{"compound": "S hopping along Si⁰-Si²⁺-O at a Si(110)/SiO2 interface, model C (entry 10: Si-Si 2.40 Å, Si-O-Si 135°)", "method": "r2SCAN (VASP, relaxed, mesh: 3)", "migration barrier [eV]": 2.73}